Task: estimate the r2SCAN meta-GGA result for In-doped Σ5 (210)[001] symmetric tilt grain boundary of bcc Mo (most stable solute configuration, Γ = 1/0.89 atoms/nm²).
Answer: nearest Mo neighbor distance of the In solute 2.88 angstrom, Bader charge of the In solute -0.05 e and site volume of the In solute from Voronoi tessellation 19.3 Å3